{"formula": "GaN (gallium mononitride)", "case": "Mn_Ga–H_i center, charge +1, spin 2, about Cs symmetry, nucleus: Ga with 4 N at 1.92 to 1.99 Å, 2.78 Å from the atom with the most spin", "xc": "HSE06", "remark": "the isotropic part lacks core polarization", "smallest-magnitude principal value of the ⁶⁹Ga hyperfine tensor [MHz]": 11.2, "intermediate-magnitude principal value of the ⁶⁹Ga hyperfine tensor [MHz]": 11.8, "principal value of A(⁶⁹Ga) with the greatest magnitude [MHz]": 14.4}
{"formula": "GaP (gallium monophosphide)", "case": "Si_Ga–H_i center, charge +1, spin 1/2, about C3v symmetry, nucleus: Ga with 4 P at 2.34 to 2.35 Å, 2.34 Å from the atom with the most spin, mean of 3 alike", "xc": "HSE06", "remark": "this charge is never the stable one; the isotropic part lacks core polarization", "smallest-magnitude principal value of the ⁶⁹Ga hyperfine tensor [MHz]": -29.6, "intermediate-magnitude principal value of the ⁶⁹Ga hyperfine tensor [MHz]": -30.1, "principal value of A(⁶⁹Ga) with the greatest magnitude [MHz]": -34.6}
{"formula": "4H-carborundum", "case": "Ga_Si–Mg_Si center, 4H polytype, charge -1, spin 1, on the hexagonal site of Si and the quasi-cubic site of Si, about C1 symmetry, nucleus: Ga with 4 C at 1.98 to 1.99 Å, part of the defect, 1.98 Å from the atom with the most spin", "xc": "HSE06", "remark": "the ground state is unsure; the isotropic part lacks core polarization", "smallest-magnitude principal value of the ⁶⁹Ga hyperfine tensor [MHz]": -42.9, "intermediate-magnitude principal value of the ⁶⁹Ga hyperfine tensor [MHz]": -49.6, "principal value of A(⁶⁹Ga) with the greatest magnitude [MHz]": -51.9}
{"formula": "β-Ga2O3", "sg": "C2/m", "case": "Al on Ga's site next to Ti on Ga's site, charge 0, spin 1/2, on the Ga site with 6 O at a mean 2.00 Å and the Ga site with 6 O at a mean 2.00 Å, about C1 symmetry, nucleus: Ga with 6 O at 1.93 to 2.08 Å, 3.08 Å from the atom with the most spin", "xc": "HSE06", "remark": "rough, as it's sensitive to the k-mesh; the isotropic part lacks core polarization", "smallest-magnitude principal value of the ⁶⁹Ga hyperfine tensor [MHz]": 123, "intermediate-magnitude principal value of the ⁶⁹Ga hyperfine tensor [MHz]": 123, "principal value of A(⁶⁹Ga) with the greatest magnitude [MHz]": 127}
{"formula": "GaAs (gallium monoarsenide)", "case": "Ag_Ga, charge -1, spin 1/2, about C1 symmetry, nucleus: Ga with 4 As at 2.42 to 2.46 Å, 2.42 Å from the atom with the most spin", "xc": "HSE06", "remark": "sensitive to the k-mesh; the isotropic part lacks core polarization", "smallest-magnitude principal value of the ⁶⁹Ga hyperfine tensor [MHz]": -37.3, "intermediate-magnitude principal value of the ⁶⁹Ga hyperfine tensor [MHz]": -38.0, "principal value of A(⁶⁹Ga) with the greatest magnitude [MHz]": -40.1}